We ran PBEsol on AgIn3 in No. 139 (-2% biaxial strain in the (001) plane) and found that its unit-cell parameter a is 4.410 Å, its cell length c is 9.032 Å, its mass density is 8.552 g/cc, its mean nearest-neighbour (NN) spacing is 3.118 Å, its shortest bond length from Ag to its first coordination sphere is 3.118 Å and its d_max from Ag to its first coordination shell is 3.156 Å.

We ran LDA on FeNiBi2 in No. 65 and found that its theoretical band gap Eg is 0.00 eV.

We ran PET-OMat-S (machine-learned potential) on CuAlSiSe4 in I-4 (+1.5% biaxial strain in the (001) plane) and found that its mean atomic volume is 23.6 Å3/atom.

When cristobalite-type BPO4 in I-4 (+0.75% biaxial strain in the (001) plane) is calculated with r2SCAN, the min. optical phonon freq. at Γ (imag. as negative) is 232.7 1/cm.

When rock-salt NaH is calculated with PBE+D3(BJ), the enthalpy of formation is -0.26 eV/atom. Experimentally, it has a formation enthalpy of -13.6 kcal/mol (298 K).

We ran PBEsol on CdCrS2 in R3m (on the lattice of CdCrSe2) and found that its near-Fermi-level density of states (DOS, window half-width ≈ 0.2 eV) is 0.629 states/eV per atom, its average vF is 2.315 10⁵ m/s, its spin polarization P close to the Fermi level is 100 % and its maximum local spin moment is 3.619 μ_B.

When Ge3SO6 in No. 63 is calculated with LDA, the average electron effective mass is 0.59 m0.

We ran r2SCAN on SrBa2F6 in No. 164 and found that its mean atomic volume is 18.6 Å3/atom.

We ran PBE on MnSnTa2O8 in C2/m (+2.4% biaxial strain in the (100) plane, other dimensions held) and found that its net spin moment is 0.42 Bohr magnetons per atom.

When a two-dimensional (2D) nanosheet of NiCl2 is calculated with PBEsol, the electron affinity is 5.39 eV.

We ran r2SCAN on a two-dimensional (2D) nanosheet of ZrSSe (remark: doubtful) and found that its ionization potential is 6.82 eV.

When Si2CSn in No. 25 is calculated with PET-OMAD-S (machine-learned potential), the Debye temperature (elastic) is 328.0 K.